Calculated properties

formula, method, remark, result
film of Ni₃Tc on ZrO₂, r²SCAN, a learned potential made the glass, work function of the parted electrode 4.41 eV; unrelaxed work of separation 2.03 J/m²
RuB₂(001) [Pmmn] on top of La₁₀Si₈O₃(101̄0) [P6/mmm], r2SCAN+rVV10, -, work of separation 3.68 J/m²; shortest distance across 2.45 Å; contact potential 0.543 eV
BiITe/PtSSe van der Waals heterostructure, r2SCAN+rVV10, -, binding energy 13.2 meV/Å²; spacing 3.59 Å; interface dipole -0.0679 eV
Sc₂O₂S(0001) [P6₃/mmc] covered by SrO(100) [Fm3̄m], r2SCAN+rVV10 with HSE06 band edges, -, valence offset (film less substrate) -0.253 eV; conduction offset (film less substrate) 1.28 eV
V on Cd2SeTe(001), r2SCAN with HSE06 band edges, this method failed a lab check: a barrier's change between two contacts on one III–V crystal; this method failed a lab check: a barrier's change between two nitrides or other such compounds on Si or Ge, electron barrier 0.0410 eV; hole barrier 1.06 eV
I-42m V3S(110) on Fm-3m MgO(100), r2SCAN+rVV10, this method failed a lab check: work of separation, work of separation 0.861 J/m²
LiF(100) [Fm3̄m] on top of LaCuOS(001) [P4/nmm], r2SCAN+rVV10, -, work of separation 0.540 J/m²; shortest distance across 2.22 Å; interface dipole -1.06 eV
CaI₂/Bi₂Te₂Se van der Waals heterostructure, r2SCAN+rVV10, -, binding energy 9.65 meV/Å²; spacing 3.80 Å; interface dipole -0.0814 eV
"La(0001) [P6₃/mmc] on top of BaMg₂As₂(0001) [P3̄m1], coincidence cell 2", r2SCAN+rVV10, -, shortest distance across 3.13 Å; interface dipole 0.485 eV
BeTe(110) [F4̄3m] on top of KTaO₃(110) [Pm3̄m], r2SCAN+rVV10, -, work of separation 1.30 J/m²; shortest distance across 1.58 Å; interface dipole 1.55 eV
Pm-3n Mo3Ge(100) on Fd-3m C(100), r2SCAN+rVV10 with HSE06 band edges, this method failed a lab check: a barrier's change between two metals on one substrate, electron barrier 3.51 eV; hole barrier 1.79 eV
CdS/GaSb interface (substrate: CdS₀.₈₁₂₅Te₀.₁₈₇₅(110)), HSE06 + SOC, -, hole barrier from the first layer into the second -2.08 eV; calculated first layer's gap 1.94 eV; calculated second layer's gap 0.598 eV